## Ca2Cu4Al5 (Fmmm)
r²SCAN results
V/N: 17.8 Å³/atom

## Co2NiInC (P4/mmm)
r²SCAN results
V/N: 11.3 Å³/atom

## CaCo3As2 (C2/m)
r²SCAN results
V/N: 15.6 Å³/atom

## AgAu3Zn6 (P2_1/m, no. 11)
r²SCAN results
V/N: 15.3 Å³/atom

## Ba2CrNbO6 (Fm-3m, no. 225)
r2SCAN+U results
V/N: 13.1 Å³/atom

## SrYCuSe3 (Pnma, no. 62)
r²SCAN results
V/N: 24.6 Å³/atom

## YMg2Pt2 (I4/mmm, no. 139)
r²SCAN results
V/N: 19.8 Å³/atom

## Cs2CePaSe4 (P2/m)
r2SCAN+rVV10 results
V/N: 34.0 Å³/atom